Calculated properties

LDA run on ZrCr6Ge6 (P6/mmm) finished: electronic density of states near the Fermi level (within about 0.4 eV) = 0.866 states/eV per atom